{"compound": "monoclinic HfO₂ with a fluorinated (001) face carrying bridging fluorine at an areal density of 7.6 nm⁻²", "system": "Cl atom (bonded to Zr, and to Hf of the surface; one of 2 alike) of intact adsorbed ZrCl4, coverage 0.95 per nm²", "method": "HSE06 ΔSCF on r2SCAN+rVV10 geometries", "remark": "its lab check passed, but had no case like this; one of several forms of this termination; the surface is metastable, as it has a lower form", "Cl 2p3/2 binding energy (referenced to the vacuum level of the adsorbate-free surface, calibrated to one measured line) [eV]": 204.75}